DFT results

r2SCAN predicts that a Zn atom (bonded to 3 O; to 4 O without the defect; 2.52 Å from the defect) at an O vacancy holding two H (charge +2; as one H on metal and a hydroxyl; the missing O was bonded to 1 In, 1 Ga and 2 Zn; nearest metals Ga at 1.8 Å, In at 2.1 Å, Zn at 2.4 Å, Zn at 2.5 Å and In at 3.5 Å) in amorphous InGaZnO4 (cooled at 270 K/ps) (remark: not checked against measurements; a learned potential made the glass; without the cell's charged background, about 0.2 eV higher per unit of positive charge; with the core hole its sign may differ) has a ΔEB(Zn 1s, initial state) with respect to the pristine-film Zn average of 0.92 eV and an initial-state chemical shift of the Zn 1s XPS binding energy from the same atom's defect-free value of 0.59 eV.